Computed values

a-InGaZnO4, reaction Zn-O + H2O → Zn-OH + H-O of one molecule with one Zn-O bond, at one 1.97 Å bond between the attacked Zn (bonded to 4 O) and the leaving O (bonded to 2 Zn and 2 In, at 84°, 113° and 166° to the bond), selected for its low transition state by PBE0-D3(BJ) on r2SCAN+rVV10 geometries (remark: not checked against measurements; a learned potential made the glass; other bonds change too; the search is unsure in glasses with a metal) => E(pre-reaction complex) − E(empty glass) − E(free molecule) -0.29 eV
SiH2OC(CH3)(CHC(CH3)(O))* → SiH2* + acac* on Ru(0001), acac: acetylacetonate by RPBE//rev-vdW-DF2 (remark: not checked against measurements) => reaction energy for separately adsorbed reactants and products -0.10 eV
I in place of one Ta atom 0.8 Å below the Si-terminated TaSi2(10-12) surface, I relaxes off the site by r2SCAN+rVV10 on rescaled rev-vdW-DF2 geometries (remark: the same calculation in rev-vdW-DF2 missed its lab check on pure metals; a host atom moved far off its site) => reaction energy for substituting I for Ta, consuming HI(g) and yielding ½ H2(g) and Ta(s) 0.77 eV
disordered RuO2 adlayer on Ru(0001) with surface OH coverage of 3.8 per nm² (model of native RuOx on Ru), reaction Ru(tmm)(CO)3 → Ru(tmm)(CO)2* + CO (Ru(tmm)(CO)3 = tricarbonyl(trimethylenemethane)ruthenium), 1.57 nm² supercell, gas pressure 10 Pa by transition-state theory on rev-vdW-DF2//r2SCAN+rVV10 (remark: this method missed its lab check on sticking probabilities; includes a change of the surface's moments; its electronic state is in doubt; one patch of a glass that a learned potential made; other bonds change too; the adsorbed molecule has a nearly broken bond; the adsorbed product is no minimum; with estimated vibrations) => base-10 logarithm of the per-site net rate in s⁻¹ at 150 °C, assuming no competing reactions -8.6, base-10 logarithm of the per-site net rate in s⁻¹ at 250 °C, assuming no competing reactions -7.2, base-10 logarithm of the per-site net rate in s⁻¹ at 350 °C, assuming no competing reactions -6.2, base-10 logarithm of the per-site net rate in s⁻¹ at 450 °C, assuming no competing reactions -5.5
C5H9NO2(aq), singlet, protonated at amine N; ligand, in any protonation state: L-prolinate by ωB97M-V/SMD//B3LYP-D4 with no outer waters => IAO partial charge of the most negatively charged donor atom -0.75 e, maximum hydrogen IAO charge 0.379 e
amorphous In-Zn oxide (In:Zn = 1:3), O atom (neighbours Zn at 1.88 Å (which has 3 O), Zn at 1.94 Å (3 O), Zn at 1.94 Å (4 O), Zn at 2.07 Å (5 O); 2.75 Å from the defect) at an O vacancy holding one H (charge +1; as H on metal; the missing O was bonded to 2 In and 1 Zn; nearest metals Zn at 1.8 Å, In at 2.1 Å, Zn at 2.7 Å, In at 2.7 Å and Zn at 2.9 Å) by DFT (r2SCAN) (remark: not checked against measurements; a learned potential made the glass; includes a lasting rearrangement of the glass; without the cell's charged background, about 0.2 eV higher per unit of positive charge; with the core hole its sign may differ) => initial-state contribution to the O 1s binding energy shift from the average over O atoms in the defect-free film 0.22 eV, initial-state contribution to the O 1s binding energy shift, referenced to the same atom with no defect present 0.63 eV
gaseous GeH2(NH2)⁺, singlet, cation of: amidodihydridogermanium by ωB97X-D3(BJ) => zero-point vibrational energy (ZPVE) 1.147 eV, minimum harmonic frequency ω_min 532 cm⁻¹, highest harmonic vibrational frequency 3673 cm⁻¹
third intermediate in the aqueous cleavage of the Si-N bond of Si(OSiH3)2(NH2)-NHSiH3 (a cluster model of silicon oxynitride) by acid hydrolysis with H3O⁺, 3 further explicit waters, etchant at 1 mol/L, associative path; at this point: adduct by B3LYP-D4/C-PCM => Si–N(leaving group) distance 1.966 angstrom